Computed values

* non-crystalline In-Zn oxide of metal composition In:Zn = 2:1, O atom (bonded to 4 Zn; 2.71 Å from the defect) at interstitial H (charge +1; as a hydroxyl; nearest metals Zn at 2.4 Å, Zn at 2.5 Å, Zn at 2.5 Å, In at 2.8 Å and Zn at 2.9 Å): HSE06 on r2SCAN geometries (remark: such values missed their lab check; a learned potential made the glass) quadrupole coupling C_Q of ¹⁷O 1.76 MHz
* gaseous Si(SiCl3)Cl, name: chloro(trichlorosilyl)silicon: binary-encounter-Bethe (BEB) theory on Hartree-Fock orbitals with an ωB97M-V threshold (remark: this method missed its lab check) peak total electron-impact ionization cross section 17.8 Å²
* non-crystalline Ga-Zn oxide of metal composition Ga:Zn = 1:2, Zn atom (neighbours O at 1.90, 1.99 and 2.00 Å; H at 1.68 Å; nearest metal Zn at 2.56 Å; 1.68 Å from the defect) at interstitial H (charge -1; as H on metal; nearest metals Zn at 1.7 Å, Zn at 1.7 Å, Zn at 2.6 Å, Ga at 2.7 Å and Zn at 2.7 Å): HSE06 ΔSCF on r2SCAN geometries (remark: not checked against measurements; a learned potential made the glass; usually not the lowest form at this charge; without the cell's charged background, about 0.2 eV higher per unit of positive charge) core-level Zn 2p binding-energy shift (relative to its element's mean in the defect-free film) 0.00 eV
* the reaction AlH(CH3)2Cl* → AlH(CH3)2* + Cl* on Al-terminated NiAl(100): rev-vdW-DF2 Al-Cl distance in the transition state (breaking bond) 3.24 Å, magnitude of the transition state's imaginary frequency (rigid slab) 46 cm-1, net Bader charge on the adsorbate in the transition state -1.24 e, zero-point correction to the forward barrier 0.02 eV
* Zn/Ti co-substituted wurtzite GaN with cation-site fractions of 8.33% Zn and 8.33% Ti, Ga₄₀Zn₄Ti₄N₄₈ SQS (one configuration), (0001) film strained biaxially by +2%, homogeneous +P to -P or reverse switching through the layered hexagonal structure: r2SCAN+rVV10 (remark: not checked against measurements) switching barrier 371.2 meV per formula unit, energy of the reversed state relative to the start, with the dopants left in place 1.1 meV per formula unit, spontaneous polarization (half the charge switched along c) 124.1 μC/cm²
* SiMe3(NMe2) adsorbed on fluorinated monoclinic ZrO2(001), with 7.5 bridging F per nm², molecularly adsorbed at 0.93 per nm²: ωB97M-V//r2SCAN+rVV10 (remark: not checked against measurements) adsorption energy (negative if bound) -1.36 eV
* two-layer stack of MgCl₂ atop ZrS₂ in the antiparallel registry lying halfway between AbC AcB and AbC BaC, stacking listed bottom to top, anions in uppercase, layers strained to a common in-plane lattice constant: optB86b-vdW (remark: not checked against measurements) energy relative to AbC AcB stacking 14.81 meV per unit cell, interlayer spacing between the facing atomic planes 3.165 Å, electrostatic potential step (vacuum above minus below) 96.5 mV
* amorphous In-Zn oxide (In:Zn = 1:2), O atom (neighbours Zn at 1.89 Å (which has 3 O), Zn at 1.96 Å (4 O), Zn at 2.00 Å (4 O), Zn at 2.05 Å (4 O); 3.11 Å from the defect) at an O vacancy (charge 0; the missing O was bonded to 2 In and 2 Zn; nearest metals In at 1.5 Å, Zn at 1.9 Å, Zn at 2.4 Å, In at 2.5 Å and Zn at 2.9 Å): LAK on r2SCAN geometries (remark: such values missed their lab check; a learned potential made the glass; includes a lasting rearrangement of the glass) quadrupole coupling C_Q of ¹⁷O 2.14 MHz, field-gradient asymmetry η 0.44
* non-crystalline Ga-Zn oxide of metal composition Ga:Zn = 5:1, Ga atom (bonded to 4 O; 3.42 Å from the defect) at interstitial H (charge +1; as a hydroxyl; nearest metals Ga at 2.5 Å, Ga at 2.5 Å, Ga at 2.8 Å, Zn at 3.1 Å and Zn at 3.3 Å): HSE06 on r2SCAN geometries (remark: such values missed their lab check; a learned potential made the glass) quadrupole coupling C_Q of ⁷¹Ga 21.4 MHz
* In-Ga-Zn oxide (amorphous, 1:4:1 metal atomic ratio), O atom (bonded to 1 In and 2 Ga; 3.64 Å from the defect) at interstitial H (charge -1; as a hydroxyl; nearest metals Ga at 2.4 Å, Ga at 2.4 Å, Ga at 2.5 Å, In at 2.6 Å and Ga at 2.8 Å): LAK on r2SCAN geometries (remark: such values missed their lab check; a learned potential made the glass; metals trap two of the electrons, and in HSE06 such forms are almost never as stable as charge +1; includes a lasting rearrangement of the glass) quadrupole coupling C_Q of ¹⁷O 5.48 MHz
* AlN (aluminum nitride) [P6₃mc], carbon on the aluminum sublattice at a threading mixed dislocation with b = 1/3⟨11-23⟩, Burgers vector b = 1/3⟨11-23⟩, ξ ∥ [0001], glide plane (11̄00), most stable core structure found, defect spacing of 10.0 Å along the dislocation line: dielectric-dependent r2SCAN hybrid on r2SCAN geometries (remark: the same calculation in r2SCAN missed its lab check in Si; may not be converged with the cell's size) binding energy to the dislocation (positive if they attract, charge +1) 4.69 eV
* non-crystalline Ga-Zn oxide of metal composition Ga:Zn = 1:1, Zn atom (bonded to 4 O; 3.32 Å from the defect) at interstitial H (charge -1; as H on metal; nearest metals Zn at 1.6 Å, Zn at 1.8 Å, Ga at 3.1 Å, Ga at 3.2 Å and Zn at 3.3 Å): r2SCAN (remark: not checked against measurements; a learned potential made the glass; usually not the lowest form at this charge; without the cell's charged background, about 0.2 eV higher per unit of positive charge; with the core hole its sign may differ) initial-state Zn 1s binding-energy shift (relative to its element's mean in the defect-free film) -0.09 eV, initial-state Zn 1s binding-energy shift (relative to the same atom without the defect) 0.47 eV